Computed values

Q: What does r²SCAN+rVV10 give for a substrate-free HfO₂ film 6 cation layers thick, cut parallel to the (010) plane of the monoclinic P21/c crystal (each face losing 2 O per 26 Å² and gaining 2 F for every O lost) (remark: not checked against measurements)?
A: The mean bond length in cation layer 1 (counted from the surface, mean of both faces) is 2.078 Å, the mean bond length in cation layer 2 (counted from the surface, mean of both faces) is 2.125 Å and the mean bond length in cation layer 3 (counted from the surface, mean of both faces) is 2.124 Å.

Q: What does r²SCAN+rVV10 give for a freestanding (111)-oriented ZrO₂ thin film 10 cation layers thick, cut from the ferroelectric orthorhombic Pca2_1 phase (polarization along c, per 46 Å² cell: 4 H₂O on each side, 1 H⁺ removed from the positive side and added to the negative side) (remark: not checked against measurements)?
A: The mean bond length in cation layer 1 (counted from the polarization's positive face) is 2.170 Å, the mean bond length in cation layer 2 (counted from the polarization's positive face) is 2.151 Å, the mean bond length in cation layer 3 (counted from the polarization's positive face) is 2.149 Å, the mean bond length in cation layer 4 (counted from the polarization's positive face) is 2.148 Å, the mean bond length in cation layer 5 (counted from the polarization's positive face) is 2.148 Å and the mean bond length in cation layer 6 (counted from the polarization's positive face) is 2.148 Å.